crystal & symmetry & method & Fröhlich polaron coupling constant for holes & binding energy of the hole polaron [meV] & effective longitudinal optical phonon frequency [meV] \\
\hline
tetragonal Ga2SbP & I-42d & r2SCAN & 0.107 & 4.2 & 39 \\